compound; system; theory; remark; lower limit of the log₁₀ uptake-rate ratio, O-covered Mo to SiO2, at 150 °C; lower limit of the log₁₀ uptake-rate ratio, O-covered Mo to SiO2, at 250 °C; lower limit of the log₁₀ uptake-rate ratio, O-covered Mo to SiO2, at 350 °C; upper limit of log10 of the uptake rate on oxygen-covered molybdenum over that on SiO2 at 150 °C; upper limit of log10 of the uptake rate on oxygen-covered molybdenum over that on SiO2 at 250 °C; upper limit of log10 of the uptake rate on oxygen-covered molybdenum over that on SiO2 at 350 °C
Mo(110)-(2×1)-O (0.5 ML, threefold hollows) vs. amorphous SiO2 with 4.1 OH nm⁻²; initial uptake of tricarbonyl(trimethylenemethane)ruthenium with no inhibitor, precursor partial pressure 10 Pa; transition-state theory on r²SCAN+rVV10 (no better than guessing on published processes); "this method missed its lab check on sticking probabilities; first steps on ideal surfaces, not a film's selectivity; one patch of a glass that a learned potential made; the limits are for a further step that takes 1 s or no time; the reference surface relaxed to a lower form; the slab has a lower form; this approach missed its lab check on selectivity; uptake on O-covered Mo is rough"; 2.4; 1.6; 1.5; 7.5; 8.1; 8.9